## Zn$_{23}$BeS$_{23}$ (P1)
LDA results
crystal density: 4.29 g/cm³
ΔE vs. competing phases: 45 meV atom⁻¹

## OsInGa (Fdd2)
r2SCAN+rVV10 results
crystal density: 12.84 g/cm³
ΔE vs. competing phases: 256 meV atom⁻¹
E$_{coh}$ per atom: 4.65 eV atom⁻¹

## lutetium pyrogermanate (Lu$_{2}$Ge$_{2}$O$_{7}$) (Pnma)
r²SCAN results
crystal density: 7.08 g/cm³
ΔE vs. competing phases: 61 meV atom⁻¹
E$_{coh}$ per atom: 6.07 eV atom⁻¹

## CsSnCl3 (Pnma)
r2SCAN+rVV10 results
crystal density: 3.57 g/cm³
ΔE vs. competing phases: 23 meV atom⁻¹
E$_{coh}$ per atom: 3.34 eV atom⁻¹
observed: CsSnCl3 (monoclinic, P21/c): density = 3.45 g/cm³ (single crystal, directly measured density)

## Ru9Al7 (Pm-3m)
r²SCAN results
crystal density: 8.51 g/cm³
ΔE vs. competing phases: 18 meV atom⁻¹
E$_{coh}$ per atom: 5.72 eV atom⁻¹
total DOS at the Fermi energy: 0.68 per eV per atom

## TaWSi$_{3}$P (Amm2)
r²SCAN results
crystal density: 9.62 g/cm³
ΔE vs. competing phases: 171 meV atom⁻¹
E$_{coh}$ per atom: 5.88 eV atom⁻¹
total DOS at the Fermi energy: 0.30 per eV per atom

## Mg$_{2}$Zr$_{5}$N$_{8}$ (F222)
r²SCAN results
crystal density: 5.48 g/cm³
ΔE vs. competing phases: 45 meV atom⁻¹
E$_{coh}$ per atom: 6.34 eV atom⁻¹

## KCuHfTeSe2 (C2/m)
r²SCAN results
crystal density: 5.90 g/cm³
ΔE vs. competing phases: 17 meV atom⁻¹
E$_{coh}$ per atom: 4.23 eV atom⁻¹

## Ag$_{31}$Cu$_{15}$Hg$_{2}$(PO$_{4}$)$_{16}$ (P1)
r²SCAN results
crystal density: 6.26 g/cm³
ΔE vs. competing phases: 77 meV atom⁻¹
E$_{coh}$ per atom: 4.24 eV atom⁻¹
total DOS at the Fermi energy: 0.00 per eV per atom

## Pt$_{3}$Al (P4/mbm)
r²SCAN results
crystal density: 17.25 g/cm³
ΔE vs. competing phases: -37 meV atom⁻¹
E$_{coh}$ per atom: 5.88 eV atom⁻¹
total DOS at the Fermi energy: 0.51 per eV per atom
observed: Pt3Al (phase not stated): density = 17.453 g/cm³ (X-ray)

## LaNiC2 (Amm2)
optB86b-vdW results
crystal density: 6.69 g/cm³
ΔE vs. competing phases: -37 meV atom⁻¹
total DOS at the Fermi energy: 0.55 per eV per atom

## Pt$_{3}$InGa$_{5}$ (Imm2)
r²SCAN results
crystal density: 10.63 g/cm³
ΔE vs. competing phases: 24 meV atom⁻¹
E$_{coh}$ per atom: 4.34 eV atom⁻¹
total DOS at the Fermi energy: 0.35 per eV per atom